Rb2NaCeBr6 in P21/c by r2SCAN+U -> formation energy -2.1 eV atom⁻¹
La4BiNTe in Cmcm by r2SCAN+rVV10 -> formation energy -1.3 eV atom⁻¹